First-principles data

Calculations on monoclinic Ag-Cu-Al compound Ag₂CuAl (No. 10) with r2SCAN+SOC yield an average DOS within approximately ±0.4 eV of the Fermi level of 0.271 states/eV per atom.
Calculations on Pb on the In site in hexagonal La-Zn-In compound LaZnIn (No. 186) (site fraction 1/8) with MS1 yield an average DOS within approximately ±0.4 eV of the Fermi level of 0.407 states/eV per atom.
Calculations on orthorhombic titanium niobium germanide Ti₃NbGe₈ (No. 21) with r2SCAN+SOC yield an average DOS within approximately ±0.4 eV of the Fermi level of 0.306 states/eV per atom.
With GGA-PBEsol, we obtain for Re substituting for Y in Y2BiO2 (I4/mmm) (1 in 10) an average DOS within approximately ±0.4 eV of the Fermi level of 0.250 states/eV per atom, a DOS spin polarization near EF of -16.51 %, a net spin magnetization integrated over the cell of 0.905 μ_B and a largest atomic spin magnetic moment of 0.532 μ_B.
With r²SCAN, we obtain for Ni2InTe (Pbcm) an average DOS within approximately ±0.4 eV of the Fermi level of 0.560 states/eV per atom.
Calculations on tetragonal Sr-Mg-Pd compound SrMg₄Pd₂ (No. 136) with HSE yield an average DOS within approximately ±0.4 eV of the Fermi level of 0.359 states/eV per atom.
Calculations on Al on the Co site in tetragonal Ti-Co-Ni compound TiCoNi₂ (No. 123) (site fraction 1/8) with r²SCAN yield an average DOS within approximately ±0.4 eV of the Fermi level of 0.445 states/eV per atom, a DOS spin polarization near EF of -55.59 %, a net spin magnetization integrated over the cell of 2.848 μ_B and a largest atomic spin magnetic moment of 0.919 μ_B.
Calculations on Cd on the Al site (8-fold site) in tetragonal Mn-Fe-Al compound MnFe₄Al₃ (No. 123) (site fraction 1/12) with DFT-LDA yield an average DOS within approximately ±0.4 eV of the Fermi level of 1.183 states/eV per atom, a DOS spin polarization near EF of -13.43 %, a net spin magnetization integrated over the cell of 19.69 μ_B and a largest atomic spin magnetic moment of 1.486 μ_B.
Calculations on a neutral Rh vacancy in Rh4ZnGe2 (P4/mmm) (28-atom cell) with HSE yield an average DOS within approximately ±0.4 eV of the Fermi level of 0.266 states/eV per atom.
With r²SCAN, we obtain for a neutral vacant Sr site in orthorhombic strontium bismuth arsenide SrBiAs (No. 63) (30-atom supercell) (remark: doubtful) an average DOS within approximately ±0.4 eV of the Fermi level of 0.373 states/eV per atom.
With r²SCAN, we obtain for Ni substituting for Co (next to 4 Sc and 4 Zr) in Sc2ZrCo3 (P-3m1) (1 in 18) an average DOS within approximately ±0.4 eV of the Fermi level of 0.402 states/eV per atom, a DOS spin polarization near EF of 38.82 %, a net spin magnetization integrated over the cell of 8.99 μ_B and a largest atomic spin magnetic moment of 1.247 μ_B.
With DFT-LDA, we obtain for Cr substituting for Co in Na2CoSe2 (Ibam) (1 in 6) (remark: not the ground state) an average DOS within approximately ±0.4 eV of the Fermi level of 0.722 states/eV per atom, a DOS spin polarization near EF of -30.96 %, a net spin magnetization integrated over the cell of 12.3 μ_B and a largest atomic spin magnetic moment of 1.950 μ_B.
Calculations on WSi3O8 (C222) with rev-vdW-DF2 yield an average DOS within approximately ±0.4 eV of the Fermi level of 0.474 states/eV per atom.
Calculations on cubic Nb-Mo-Sn compound Nb₆MoSn (No. 200) with HSE yield an average DOS within approximately ±0.4 eV of the Fermi level of 0.556 states/eV per atom.
Calculations on NiAs-type PtSn (P63/mmc) with r²SCAN yield an average DOS within approximately ±0.4 eV of the Fermi level of 0.319 states/eV per atom.
Calculations on Mg substituting for Ti in Ag2Ti2HfS6 (P-31m) (25% Mg) with vdW-DF-cx yield an average DOS within approximately ±0.4 eV of the Fermi level of 0.429 states/eV per atom.
Calculations on a neutral vacant S site (site 3 of 4) in trigonal zirconium molybdenum sulfide ZrMoS₄ (No. 164) (48-atom supercell) with DFT-LDA yield an average DOS within approximately ±0.4 eV of the Fermi level of 0.321 states/eV per atom.
Calculations on Ag on the Cd site in trigonal radium cadmium antimonide RaCd₂Sb₂ (No. 164) (site fraction 1/12) with GGA-PBEsol yield an average DOS within approximately ±0.4 eV of the Fermi level of 0.254 states/eV per atom.
With GGA-PBEsol, we obtain for Ge on the Al site in cubic yttrium aluminum oxide Y₆Al₂O (No. 225) (dopant: Ge, 12.5%) an average DOS within approximately ±0.4 eV of the Fermi level of 0.865 states/eV per atom.
Calculations on a neutral Cu vacancy (site 2 of 3) in LaNi6Cu6 (C2/m) (26-atom cell) with DFT-LDA yield an average DOS within approximately ±0.4 eV of the Fermi level of 0.918 states/eV per atom.
Calculations on Ta3NbS8 (R-3m) with rVV10 yield an average DOS within approximately ±0.4 eV of the Fermi level of 0.507 states/eV per atom, a GH of 22.00 GPa, a Young's modulus E in the Hill approximation of 57.16 GPa, a C11 of 149.7 GPa, a C12 of 35.74 GPa and a C13 of 14.15 GPa.
Calculations on Au on the Pd site in orthorhombic Mg-Pd-Zn compound Mg₅PdZn₂ (No. 69) (site fraction 1/8) with HSE03 yield an average DOS within approximately ±0.4 eV of the Fermi level of 0.290 states/eV per atom.
With r²SCAN, we obtain for tetragonal magnesium yttrium scandium oxide MgYSc₂O (No. 123) an average DOS within approximately ±0.4 eV of the Fermi level of 0.682 states/eV per atom.
With DFT-LDA, we obtain for Au on the Cu site (site 1 of 3) in rhombohedral Mg-Y-Cu compound Mg₂YCu₉ (No. 166) (dopant: Au, 11.1%) an average DOS within approximately ±0.4 eV of the Fermi level of 0.433 states/eV per atom.
Calculations on a neutral vacant Se site (next to 2 Mo and 1 Ti) in orthorhombic tungsten titanium molybdenum selenide WTiMo₂Se₈ (No. 25) (24-atom supercell) with OFR2 yield an average DOS within approximately ±0.4 eV of the Fermi level of 0.248 states/eV per atom.
With r²SCAN, we obtain for monoclinic palladium iridium silicide PdIr₂Si₂ (No. 12) an average DOS within approximately ±0.4 eV of the Fermi level of 0.423 states/eV per atom.
With DFT-LDA, we obtain for a neutral B interstitial in Hf3Ti2Pt3 (P63/mcm) (32-atom cell) an average DOS within approximately ±0.4 eV of the Fermi level of 0.962 states/eV per atom.
Calculations on tetragonal Mg-Sc-Zn compound Mg₂ScZn (No. 139) with mBEEF yield an average DOS within approximately ±0.4 eV of the Fermi level of 0.475 states/eV per atom.
With SCAN+rVV10, we obtain for FeMnAl2 (P4/mmm) an average DOS within approximately ±0.4 eV of the Fermi level of 0.801 states/eV per atom, a DOS spin polarization near EF of -43.96 % and a largest atomic spin magnetic moment of 3.079 μ_B.
With r2SCAN+D3(BJ)-ATM, we obtain for orthorhombic lanthanum copper phosphide La₃Cu₄P₄ (No. 71) an average DOS within approximately ±0.4 eV of the Fermi level of 0.366 states/eV per atom.
Calculations on Ta substituting for Mo (site 4 of 4) in Mo4Ge3Si5 (P4mm) (1 in 16) with r2SCAN+D3(BJ)-ATM yield an average DOS within approximately ±0.4 eV of the Fermi level of 0.170 states/eV per atom.
Calculations on monoclinic Hf₃ZrC₃N (No. 8) with r2SCAN+SOC yield an average DOS within approximately ±0.4 eV of the Fermi level of 0.153 states/eV per atom.